Within PBEsol+D3(BJ), a (001)-oriented surface of Cd4HgO5 [I4/m, no. 87] (9.4 Å film) (remark: doubtful: it includes the strain energy of another functional's geometry) is found to have a surface energy per unit area of 1.2 J/m^2.